{"formula": "V7Os", "sg": "I4/mmm", "xc": "r2SCAN meta-GGA", "energy of formation [eV/atom]": -0.2}
{"formula": "Pt2Te3", "sg": "R-3m", "xc": "r2SCAN meta-GGA", "energy of formation [eV/atom]": -0.4}
{"formula": "Y5BiTe5", "sg": "Cm", "xc": "r2SCAN+rVV10", "energy of formation [eV/atom]": -1.6}
{"formula": "Mg2Ru5B4", "sg": "Pbam", "xc": "r2SCAN meta-GGA", "energy of formation [eV/atom]": -0.4}